First-principles data

sapphire (Al₂O₃), complex formed by substitutional C on the O site and substitutional Zr on the Al site, in its lowest form at each charge by DD-r²SCAN (remark: not checked against measurements) -> relaxation volume (charge +1, Fermi level at the valence band top) 15.1 Å³, relaxation volume (charge +1, Fermi level at the conduction band bottom) 23.2 Å³, slope of the formation energy with tensile biaxial strain in the (001) plane (charge +1, Fermi level at the valence band top) -412 meV/%, slope of the formation energy with tensile strain under uniaxial stress along [100] (charge +1, Fermi level at the valence band top, minimum over orientations) -173 meV/%, slope of the formation energy with tensile strain under uniaxial stress along [100] (charge +1, Fermi level at the valence band top, maximum over orientations) -129 meV/%
GaN, complex formed by substitutional Fe on the Ga site and interstitial Be, in its lowest form at each charge by HSE06 hybrid DFT (remark: not checked against measurements) -> relaxation volume (charge 0) 10.5 Å³, slope of the formation energy with tensile biaxial strain in the (001) plane (charge 0) -211 meV/%, slope of the formation energy with tensile strain under uniaxial stress along [100] (charge 0, minimum over orientations) -72 meV/%, slope of the formation energy with tensile strain under uniaxial stress along [100] (charge 0, maximum over orientations) -70 meV/%
4H-SiC, complex formed by substitutional Al on the Si site and a C vacancy, in its lowest form at each charge by DD-r²SCAN (remark: the spin is unsure; not checked against measurements) -> relaxation volume (charge -1, Fermi level at the valence band top) 1.1 Å³, relaxation volume (charge -1, Fermi level at the conduction band bottom) 0.6 Å³, slope of the formation energy with tensile biaxial strain in the (001) plane (charge -1, Fermi level at the valence band top) 137 meV/%, slope of the formation energy with tensile strain under uniaxial stress along [100] (charge -1, Fermi level at the valence band top, minimum over orientations) 21 meV/%, slope of the formation energy with tensile strain under uniaxial stress along [100] (charge -1, Fermi level at the valence band top, maximum over orientations) 123 meV/%
monoclinic HfO₂, complex formed by substitutional Sr on the Hf site and interstitial H, in its lowest form at each charge by r2SCAN meta-GGA (remark: the pair may not be bound; not checked against measurements) -> relaxation volume (charge -3, Fermi level at the valence band top) 19.0 Å³, relaxation volume (charge -3, Fermi level at the conduction band bottom) 16.4 Å³, slope of the formation energy with tensile biaxial strain in the (001) plane (charge -3, Fermi level at the valence band top) -300 meV/%, slope of the formation energy with tensile strain under uniaxial stress along [100] (charge -3, Fermi level at the valence band top) -192 meV/%
rutile SnO2 (P42/mnm), Al on Sn's site next to Al on Sn's site, in its lowest form at each charge by HSEsol (remark: not checked against measurements) -> relaxation volume (charge -1, Fermi level at the valence band top) -13.8 Å³, relaxation volume (charge -1, Fermi level at the conduction band bottom) -22.4 Å³
cubic Y₂O₃ (Ia3̄), complex formed by substitutional Hf on the Y site and substitutional Si on the Y site, in its lowest form at each charge by r2SCAN meta-GGA (remark: the pair may not be bound; not checked against measurements) -> relaxation volume (charge +2, Fermi level at the valence band top) -19.7 Å³, relaxation volume (charge +2, Fermi level at the conduction band bottom) -11.0 Å³, slope of the formation energy with tensile biaxial strain in the (001) plane (charge +2, Fermi level at the valence band top, minimum over orientations) 135 meV/%, slope of the formation energy with tensile biaxial strain in the (001) plane (charge +2, Fermi level at the valence band top, maximum over orientations) 207 meV/%, slope of the formation energy with tensile strain under uniaxial stress along [110] (charge +2, Fermi level at the valence band top, minimum over orientations) 23 meV/%, slope of the formation energy with tensile strain under uniaxial stress along [110] (charge +2, Fermi level at the valence band top, maximum over orientations) 100 meV/%
GaAs, complex formed by substitutional Fe on the Ga site and a Ga vacancy, in the lowest form on its migration path by r2SCAN meta-GGA (remark: this method missed its lab check) -> relaxation volume (charge -3, Fermi level at the valence band top) -13.6 Å³, relaxation volume (charge -3, Fermi level at the conduction band bottom) -66.8 Å³
sinoite (Si₂N₂O), complex formed by substitutional C on the N site and a N vacancy, in the lowest form on its migration path by DFT (PBEsol) (remark: a rival form or path lies close; not checked against measurements) -> relaxation volume (charge 0) 1.6 Å³
InP, substitutional Mn on the In site, in its lowest form at each charge by HSE06 hybrid DFT -> relaxation volume (charge 0) -7.0 Å³, slope of the formation energy with tensile biaxial strain in the (001) plane (charge 0, minimum over orientations) 19 meV/%, slope of the formation energy with tensile biaxial strain in the (001) plane (charge 0, maximum over orientations) 48 meV/%, slope of the formation energy with tensile strain under uniaxial stress along [110] (charge 0, minimum over orientations) -2 meV/%, slope of the formation energy with tensile strain under uniaxial stress along [110] (charge 0, maximum over orientations) 49 meV/%
α-quartz SiO₂ (P3₂21), complex formed by substitutional S on the O site and a Si vacancy, in its lowest form at each charge by r2SCAN meta-GGA (remark: depends on the cell's size; not checked against measurements) -> relaxation volume (charge 0) -11.4 Å³, slope of the formation energy with tensile biaxial strain in the (001) plane (charge 0) -42 meV/%, slope of the formation energy with tensile strain under uniaxial stress along [100] (charge 0, minimum over orientations) -74 meV/%, slope of the formation energy with tensile strain under uniaxial stress along [100] (charge 0, maximum over orientations) 15 meV/%